DFT results

Calculations on K2CoTe2 (space group Ibam, No. 72) (spins ferromagnetic) with DFT (PBEsol) yield an E_form of -0.51 eV per atom.

With DFT (PBEsol), we obtain for LiFeBr2I2 (space group C2, No. 5) an E_form of -0.80 eV per atom.

Calculations on RuWMoO8 (space group Cm, No. 8) with DFT-LDA (remark: doubtful: it includes the strain energy of another functional's geometry) yield an E_form of -2.14 eV per atom.

In experiments on GaS (hexagonal, P63/mmc), the formation enthalpy is -1.084 eV/atom (298 K). Calculations on GaS (space group P63/mmc) (started as NiAs type) with DFT (PBEsol) (remark: doubtful) yield an E_form of -0.41 eV per atom.

Calculations on ZnGa2SeTe3 (space group P1, No. 1) (P1 order with 42% unlike pairs) with PET-OMAD-S (machine-learned potential) yield an E_form of -0.39 eV per atom.

Calculations on HfMnAg (space group I4mm) with DFT (PBEsol) yield an E_form of 0.10 eV per atom.

Calculations on NiAu2 (space group Cmcm) with MACE-MPA-0 (machine-learned potential) yield an E_form of 0.10 eV per atom.

Calculations on Pb2ZnSnS4 (space group R-3m, No. 166) with DFT-LDA yield an E_form of -0.54 eV per atom.

As measured, Li2O2 (hexagonal, P63/mmc) has a formation enthalpy of -633.9 kJ/mol (298 K). With RPA@r2SCAN, we obtain for LiO (space group Fm-3m, No. 225) an E_form of -1.10 eV per atom.

Calculations on SnPb4S2Te3 (space group I4mm, No. 107) with DFT (r2SCAN) (remark: doubtful: it includes the strain energy of another functional's geometry) yield an E_form of -0.47 eV per atom.

With DFT (PBEsol), we obtain for ordered Mg0.375Cd0.25Zn0.375O (space group Cm, No. 8) an E_form of -1.80 eV per atom.

Calculations on BaYCuNiO5 (space group P4mm, No. 99) with DFT (PBEsol) yield an E_form of -2.07 eV per atom.